Computed values

According to r²SCAN+DMFT at 600 K with a fixed double counting, Fe3Co3Rh2 (No. 38) (double counting: fixed, kelvin: 600) has a smaller of the magnetic-ion shares of the valence and conduction band edge states in DMFT, taken as 0 when no gap exists or a wide band sets it of 0.00 %.